Q: What does optPBE-vdW give for ordered Sc0.8Ga0.2N (0 1 0) (Immm, No. 71) (8.9 Å film) (remark: doubtful: it includes the strain energy of another functional's geometry)?
A: The surface energy per unit area is 1.22 J m⁻².